First-principles data

formula	symmetry	case	theory	remark	result
clean (110) surface of tungsten	-	phenol adsorbed, 1.13 nm² cell	transition-state theory on optB88-vdW//r2SCAN+rVV10	not checked against measurements	Arrhenius activation energy of molecular desorption at 250 °C 2.43 eV; log10[k_des,mol (s⁻¹)] at 150 °C -10.0; log10[k_des,mol (s⁻¹)] at 250 °C -4.4; log10[k_des,mol (s⁻¹)] at 350 °C -0.7; log10[k_des,mol (s⁻¹)] at 450 °C 2.0
MeCpH adsorbed on Al/Sc-terminated Al3Sc(111)	-	MeCpH: 1-methylcyclopentadiene	detailed balance with unit sticking on optB88-vdW//rev-vdW-DF2	the same calculation in rev-vdW-DF2 missed its lab check on binding energies	log10 of the rate constant for desorption in s⁻¹ at 200 °C 5.2; log10 of the rate constant for desorption in s⁻¹ at 300 °C 7.4; log10 of the rate constant for desorption in s⁻¹ at 400 °C 8.9
amorphous In-Ga-Zn oxide (In:Ga:Zn = 5:1:6)	-	nearest metal to an H on metal at an O vacancy holding one H (charge +1)	LAK ΔSCF on r2SCAN geometries	not checked against measurements; a learned potential made the glass; without the cell's charged background, about 0.2 eV higher per unit of positive charge; some sites include a lasting rearrangement of the glass	ΔE_B(Zn 2p) relative to the Zn average in the defect-free film (mean of 4 sites where the atom is Zn) 0.21 eV; lowest shift in Zn 2p core-electron binding energy (ΔCEBE) among 4 zinc sites, measured from the zinc mean in the defect-free film 0.06 eV; ΔBE(Zn 2p) relative to the Zn mean in the defect-free film (max of 4 Zn sites) 0.34 eV
otherwise H-covered Ge(110)	-	reaction P(SiH3)3(g) → P(SiH3)2* + SiH3* (dissociative adsorption) at two bonded surface atoms (bare Ge and bare Ge), 1.36 nm² cell	HSE06-D3(BJ)//r2SCAN+rVV10 with a ωB97M-V cluster correction	r2SCAN+rVV10 missed its lab check on barriers	activation barrier relative to the adsorbed state 0.51 eV; E_TS relative to separated reactants -0.62 eV; reverse barrier height E_b,rev 1.16 eV; overall reaction barrier, maximum energy rise from any state to a subsequent state 0.51 eV
HfO2(-111) (monoclinic, hydroxylated, 2.3 terminal OH nm⁻² + 2.3 bridging OH nm⁻²)	-	C atom (bonded to 2 H and 2 C) of intact adsorbed Si(nPr)(OMe)3, coverage 0.76 per nm²	r2SCAN ΔSCF on r2SCAN+rVV10 geometries	its lab check passed, but had no case like this	C 1s binding energy (referenced to the vacuum level of the adsorbate-free surface, calibrated to one measured line) 289.33 eV
0.25 ML O(hcp)/Ru(0001)-(2×2)	-	O atom (bonded to Ru, and to 2 Ru of the surface) of intact adsorbed RuO4, coverage 0.99 per nm²	r2SCAN ΔSCF on r2SCAN+rVV10 geometries	its lab check passed, but had no case like this; partly dissociated, with a bond stretched by over 18%; at best metastable, as a reacted form is lower	oxygen 1s electron binding energy below the Fermi level after calibration against a single experimental peak 529.88 eV
a-SiO2 (4.1 OH/nm²)	-	HfI4 adsorbed on a full inhibitor layer of butylphosphonic acid (bound by BuPO3H2 + OH* → PC4H10O3* + H2O; 3.4 per nm²), less one molecule per cell,, 1.45 nm² cell	transition-state theory on r2SCAN+rVV10	not checked against measurements; one patch of a glass that a learned potential made; the slab has a lower form; with estimated vibrations	Arrhenius activation energy of molecular desorption at 250 °C 2.21 eV; base-10 logarithm of the Arrhenius A factor for non-dissociative desorption in s⁻¹ at 250 °C 17.9; log10[k_des,mol (s⁻¹)] at 150 °C -8.4; log10[k_des,mol (s⁻¹)] at 250 °C -3.4; log10[k_des,mol (s⁻¹)] at 350 °C 0.0
4H-SiC	P63mc	Os on Si's site, on the hexagonal site of Si, net spin 0 μB at charge 0 and 1 μB at charge -1	r2SCAN + one-dimensional multiphonon theory with HSE06 coupling	such values missed their lab check badly, and real capture can be far faster	σ_n (direct multiphonon, 300 K, q = 0) 6.7e-15 cm²
the aqueous cleavage of the Si-N bond of Si(OPO(OH)2)(OH)2-NHSiH3 (a cluster model of nitride in phosphoric acid) by F⁻	-	3 further explicit waters, etchant at 1 mol/L, associative path	r2SCAN-D4/SMD//B3LYP-D4	this method missed its lab check	relative Gibbs energy of the pre-reactive complex (25 °C, separated reactants as zero) -44.4 kJ mol⁻¹; ΔG at 25 °C from the separated reactants to the first transition state (Si–F bond formation with hydrogen transfer) -14.1 kJ mol⁻¹; ΔG for forming the first intermediate, an adduct, from the separate reactants at 25 °C -46.2 kJ mol⁻¹; Gibbs energy ΔG at 25 °C of transition state 2 (2 hydrogen transfers) referenced to infinitely separated reactants -17.8 kJ mol⁻¹; Gibbs free energy of the second intermediate (adduct) relative to the separated reactants at 25 °C -52.7 kJ mol⁻¹; Gibbs free energy of TS3 (Si-N bond cleavage) relative to the separated reactants at 25 °C -44.1 kJ mol⁻¹
SiCl2 adsorbed on Si(100)-(2×1) with one OH and one H per dimer, all OH on the same side of the row	-	coverage 0.85 per nm², reacted: SiOHCl2 (with OH from the surface, on Si)	r2SCAN+rVV10	not checked against measurements; other products may be lower	adsorption energy with surface reaction, referenced to the gas-phase molecule (exothermic negative) -2.68 eV
an isolated pair of neutral Mg and Br atoms	-	lowest electronic state found, spin-unrestricted	scalar-relativistic r2SCAN	-	⟨S**2⟩ at r = 1.2 Å 0.75; ⟨S**2⟩ at r = 1.3 Å 0.75; ⟨S**2⟩ at r = 1.4 Å 0.75; ⟨S**2⟩ at r = 1.5 Å 0.75; ⟨S**2⟩ at r = 1.6 Å 0.75; ⟨S**2⟩ at r = 1.8 Å 0.75
substitutional nitrogen impurity (N_O) in amorphous In-Ga-Zn-O of composition In:Ga:Zn = 3:1:2	-	at an O site originally bonded to In at 2.03 Å, In at 2.05 Å, In at 2.08 Å	HSE06 hybrid DFT	a learned potential made the glass; not checked against measurements, and a related check on crystals missed; a single hole may be bound too weakly; one site in one model	effective correlation energy U_eff 1.51 eV